Calculated properties

1. lead(II) zirconate (space group Pbam), zirconium-site calcium (CaZr): r2SCAN meta-GGA (remark: this charge state isn't settled) Q_Bader(Ca), q = 0 1.58 e, Q_Bader(Ca), q = -2 1.56 e
2. zirconium(IV) oxide (space group Pca2_1), zirconium-site calcium (CaZr): r2SCAN meta-GGA Q_Bader(Ca), q = 0 1.56 e, Q_Bader(Ca), q = -2 1.58 e
3. 4H-SiC (space group P63mc), Ca on Si's site, on the 2a site with 4 C neighbours at a mean 1.88 Å: r2SCAN meta-GGA Q_Bader(Ca), q = +1 1.38 e, Q_Bader(Ca), q = 0 1.35 e, Q_Bader(Ca), q = -1 1.34 e, Q_Bader(Ca), q = -2 1.34 e
4. Aurivillius-phase strontium bismuth tantalum oxide (space group Cmc2_1), strontium-site calcium (CaSr): r2SCAN meta-GGA (remark: this charge state isn't settled) Q_Bader(Ca), q = +2 1.63 e
5. bare CaO(100), top Ca atom (originally bonded to 5 O) carrying 2 acac (the surface has 2 H on its O atoms), 1.37 nm² cell: r²SCAN+rVV10 Bader partial charge on the calcium atom 1.60 e, total net charge on the ligands (Bader) -1.77 e, outward displacement of the Ca atom 0.60 Å, smallest bond length linking the calcium atom to the surface 2.29 Å, remaining surface coordination of the Ca atom, ligands excluded 4
6. 2H-tungsten(IV) selenide (space group P6_3/mmc), tungsten-site calcium (CaW): r²SCAN+rVV10 Q_Bader(Ca), q = 0 1.30 e, Q_Bader(Ca), q = -1 1.29 e, Q_Bader(Ca), q = -2 1.28 e
7. anatase TiO2 (space group I41/amd), Ca on Ti's site: r2SCAN meta-GGA Q_Bader(Ca), q = +2 1.57 e, Q_Bader(Ca), q = -2 1.55 e